DFT results

According to HSE06 hybrid DFT, a pair made of Mg at the Al position and N at the O position ($\mathrm{Mg_{Al}}$–$\mathrm{N_{O}}$) in sapphire (aluminium oxide) (lowest-energy configuration for each charge state) (remark: the supercell may bias an open shell's anisotropy; not checked against measurements) has a lowest principal value of the force dipole tensor at defect charge q = 0 (positive when it dilates the crystal) of 8.5 eV, a median of the three elastic dipole tensor eigenvalues for the defect with charge 0 (positive when the crystal tends to expand) of 10.0 eV and a largest eigenvalue of the defect force-dipole tensor at charge 0 (positive when the defect expands the lattice) of 16.7 eV. According to DD-r2SCAN, C on O's site next to Fe on Ga's site in beta-Ga2O3 (C2/m) (in its lowest form at each charge) (remark: the supercell may bias an open shell's anisotropy; not checked against measurements) has a lowest principal value of the elastic dipole tensor for q = +1, E$_{F}$ = E$_{VBM}$ (positive = expansive) of -3.9 eV, a middle principal elastic dipole moment at charge +1, Fermi level at VBM (sign convention: positive expands the crystal) of 10.9 eV and a maximum eigenvalue of the elastic dipole tensor P$_{ij}$ for q = +1 and E$_{F}$ = E$_{VBM}$ (positive = expansive) of 13.2 eV. At the DD-r2SCAN level, F on O's site next to Y on Hf's site in HfSiO4 (I41/amd) (in its lowest form at each charge) (remark: the supercell may bias an open shell's anisotropy; not checked against measurements) shows a lowest principal value of the elastic dipole tensor for q = +1, E$_{F}$ = E$_{VBM}$ (positive = expansive) of 11.1 eV, a middle principal elastic dipole moment at charge +1, Fermi level at VBM (sign convention: positive expands the crystal) of 14.5 eV and a maximum eigenvalue of the elastic dipole tensor P$_{ij}$ for q = +1 and E$_{F}$ = E$_{VBM}$ (positive = expansive) of 20.8 eV. According to HSE06 hybrid DFT, C on O's site next to Sr on Hf's site in HfO2 (Pca21) (in its lowest form at each charge) (remark: the supercell may bias an open shell's anisotropy; not checked against measurements) has a lowest principal value of the elastic dipole tensor for q = -1, E$_{F}$ = E$_{VBM}$ (positive = expansive) of 16.3 eV, a middle principal elastic dipole moment at charge -1, Fermi level at VBM (sign convention: positive expands the crystal) of 23.7 eV and a maximum eigenvalue of the elastic dipole tensor P$_{ij}$ for q = -1 and E$_{F}$ = E$_{VBM}$ (positive = expansive) of 29.7 eV.